Calculations on Hf(In)–O(i) in monoclinic IGZO [P2/m, no. 10] (Ga and Zn ordered in rows, charge 0, spin 1/2, on the In site with 6 O at a mean 2.19 Å, about Cs symmetry) with PBEsol on HSE06 geometries (remark: this charge is never the stable one) yield a sum of Ga atomic spin populations of 0.00 electrons, a sum of Hf atomic spin populations of -0.01 electrons, a sum of In atomic spin populations of 0.00 electrons, a sum of O atomic spin populations of 1.01 electrons and a sum of Zn atomic spin populations of 0.01 electrons.